a free-standing (211) film of 5 cation layers cut from antipolar orthorhombic (Pbca) ZrO2, indexed on a 10.1 × 5.3 × 5.1 Å cell, with 4 H2O taken up on each face per 91 Å² cell by r2SCAN on r2SCAN+rVV10 geometries (remark: not checked against measurements) -> relative energy ΔE taking the bulk m-phase (P21/c) and isolated H2O at 0 K as zero 126.4 meV per cation, bulk energy difference ΔE, parent phase minus monoclinic (P21/c) phase 39.8 meV per cation
unsupported (110) nanosheet comprising 8 cationic layers of m-Hf0.5Zr0.5O2 (P21/c), Hf planes alternating with Zr planes, H2O coverage: 2 per 38 Å² cell on each face by LDA on r2SCAN+rVV10 geometries (remark: not checked against measurements) -> relative energy ΔE taking the bulk m-phase (P21/c) and isolated H2O at 0 K as zero 11.1 meV per cation, bulk energy difference ΔE, parent phase minus monoclinic (P21/c) phase 0.3 meV per cation
unsupported (100) nanosheet comprising 6 cationic layers of m-HfO2 (P21/c), 4 H2O adsorbed on each surface per 27 Å² cell by one-shot HSE06 on r2SCAN+rVV10 orbitals and geometries (remark: not checked against measurements) -> relative energy ΔE taking the bulk m-phase (P21/c) and isolated H2O at 0 K as zero -172.0 meV per cation